DFT results

Na4UO5 (I4/m, No. 87) by DFT-r2SCAN => calculated smallest direct gap 2.446 eV